Computed values

Crystal; Space group; System; Theory; Result
SrSi6; Cmcm; -; DFT (LDA); N(E) within ~0.4 eV of E_F 0.308 states/eV per atom
BaCoTaO5; C2/c; neutral cobalt vacancy (V_Co), supercell of 32 atoms; DFT (r2SCAN); "theoretical widest band gap in the vicinity of the Fermi level 0.877 eV; theoretical HOMO-LUMO energy gap ΔE_HL 0.877 eV"
Ta2Mo2C3; P-1; neutral tantalum antisite on the molybdenum site (Ta_Mo), supercell of 28 atoms; PBEsol+DMFT; "long-time d-shell moment in the paramagnet (maximum over sites) 0.088 μ_B; largest instantaneous d-electron local moment 1.741 μ_B"
Ni8SnAs2; P-1; (100) surface plane, 4.1 Å slab; DFT (r2SCAN); electron work function 4.6 eV